Simulation summary

* M-phase (P21/c) Hf0.5Zr0.5O2 (001) film with 6 layers of metal ions and vacuum on both sides, Hf and Zr in alternate planes, 2×1 cell, bare, doped with 1 Mg for Hf and 1 O vacancy per 53 Å² cell, dopants in the outermost cation layer at the face with the lower vacuum level before doping: one-shot HSE06 on r2SCAN+rVV10 orbitals and geometries (remark: the same calculation in r2SCAN+rVV10 missed its lab check) magnesium segregation energy relative to the mid-slab position, negative values favorable -1.391 eV per Mg
* free-standing ZrO2 slab (parent phase: polar orthorhombic Pca21, orientation: (001), cation layers: 6), polar axis c, 1×2 cell, with 2 × (OH⁻ added on the positive face and H⁺ added on the negative face), doped with 1 Mg for Zr and 1 O vacancy per 53 Å² cell, dopants in the outermost cation layer at the polarization's positive face: one-shot HSE06 on r2SCAN+rVV10 orbitals and geometries (remark: the same calculation in r2SCAN+rVV10 missed its lab check; the doped film is only metastable; includes a lasting rearrangement of the host; the doped film is only metastable with the dopants in the middle; includes a rearrangement of a face with the dopants in the middle) magnesium segregation energy relative to the mid-slab position, negative values favorable -0.230 eV per Mg